Simulation summary

* AlIn3O4F4 (No. 156): DFT (PBEsol) average electron effective mass 0.30 mₑ